Calculated properties

crystal, system, functional, remark, net growth per cycle (GPC) of Ir at 200 °C [atoms/nm²], net growth per cycle (GPC) of Ir at 400 °C [atoms/nm²]
Ir thermal ALD process Ir(CH2CHCH2)(CO)3/O3/H2 on Ir(111), "doses: 10 Pa for 2 s then 100 Pa for 10 s then 100 Pa for 10 s, with 5 s purges", a mean-field microkinetic model on r2SCAN+rVV10//rev-vdW-DF2 (worse than guessing on published processes), "this model missed its lab check; the model has no sink for the precursor's carbon, so any that stays limits growth; unlimited, CVD-like growth from an endless supply of gas, with solid C favoured", 110, 220